When Al8NiPt3Ru4 in I4/mmm, tetragonal is calculated with r²SCAN, the density is 9.843 g/cm³, the mean distance to the nearest neighbour is 2.558 Å, the lattice constant a is 8.322 Å, the lattice constant c is 6.158 Å, the mean distance from Pt to its 8 nearest neighbours is 2.603 Å and the mean distance from Ni to its 8 nearest neighbours is 2.545 Å.